DFT results

When a free-standing (10-10) slab, 0.37 nm thick, of tantalum disilicide (P6222, hexagonal) (5 atomic layers, both faces Si-terminated and cut 0.66 Å above the next Si layer, 300 K, current along [1-210]) is calculated with DFT-r2SCAN (remark: not checked against measurements), the ballistic-limit G/W (chemical potential shift Δμ = -0.2 eV) is 2.75 G₀/nm, the ballistic-limit G/W (chemical potential shift Δμ = -0.1 eV) is 2.42 G₀/nm, the ballistic-limit G/W (chemical potential shift Δμ = +0.1 eV) is 2.83 G₀/nm and the ballistic-limit G/W (chemical potential shift Δμ = +0.2 eV) is 2.62 G₀/nm.

We ran RPBE on rescaled PBEsol geometries on a free-standing (111) slab, 3 nm thick, of cobalt metal (Fm-3m, cubic) (15 atomic layers, 300 K, current along [1-21]) (remark: not checked against measurements) and found that its ballistic-limit G/W (chemical potential shift Δμ = -0.2 eV) is 44.8 G₀/nm, its ballistic-limit G/W (chemical potential shift Δμ = -0.1 eV) is 45.7 G₀/nm, its ballistic-limit G/W (chemical potential shift Δμ = +0.1 eV) is 49.9 G₀/nm and its ballistic-limit G/W (chemical potential shift Δμ = +0.2 eV) is 53.3 G₀/nm.